Simulation summary

With MACE-MPA-0 (machine-learned potential), we obtain for Ti2ZrPb3S9 [P-3m1] a lowest optical phonon at the zone centre (negative if imaginary) of -126.1 cm⁻¹.

As measured, ZrO2 (baddeleyite, P21/c) has a size of the birefringence of 0.07 (greatest minus least index). Calculations on ZrO2 [P42/nmc] with PBE (remark: doubtful) yield a lowest optical phonon at the zone centre (negative if imaginary) of 73.18 cm⁻¹ and a birefringence (extraordinary less ordinary index) of -0.158.

Calculations on PtPdFe6 [P4/mmm] with EAM (force field) yield a lowest optical phonon at the zone centre (negative if imaginary) of 98.51 cm⁻¹.

Calculations on Na2O [Pn-3m] (on the lattice of Ag2O) with PET-OMAD-S (machine-learned potential) yield a lowest optical phonon at the zone centre (negative if imaginary) of -142.4 cm⁻¹.

Calculations on NiRuSi2 [P21] (-2% [001] uniaxial strain) with MACE-MPA-0 (machine-learned potential) yield a lowest optical phonon at the zone centre (negative if imaginary) of 107.0 cm⁻¹.

With PET-OMat-S (machine-learned potential), we obtain for MoZrN2 [P3m1] a lowest optical phonon at the zone centre (negative if imaginary) of 73.76 cm⁻¹.

With PBE, we obtain for MgSiO3 [C2/m] (+1.5% [010] uniaxial strain) a lowest optical phonon at the zone centre (negative if imaginary) of 146.2 cm⁻¹.

With PBEsol, we obtain for Bi2Mg2Ca [P-3m1] (-3% [11-20] uniaxial strain) a lowest optical phonon at the zone centre (negative if imaginary) of 56.31 cm⁻¹.

Calculations on double perovskite BiYBa2O6 [Fm-3m] (same cell size and shape as Ba2YNbO6) with PBE yield a lowest optical phonon at the zone centre (negative if imaginary) of -129.1 cm⁻¹, a mean electronic relative permittivity of 4.686, a long-wavelength refractive index (mean over directions) of 2.165 and a birefringence (extraordinary less ordinary index) of 0.000.

With PET-MAD-S 1.6 (machine-learned potential), we obtain for Sc3Y2N5 [Immm] a lowest optical phonon at the zone centre (negative if imaginary) of 140.0 cm⁻¹.

Calculations on ordered Mg0.5Zn0.5O [R-3m] (-1% [1-100] uniaxial strain) with PBE yield a lowest optical phonon at the zone centre (negative if imaginary) of 177.1 cm⁻¹.

Calculations on Mg2Pb [Fm-3m] (+0.75% biaxial strain in the (001) plane) with PET-OMat-S (machine-learned potential) yield a lowest optical phonon at the zone centre (negative if imaginary) of 158.4 cm⁻¹.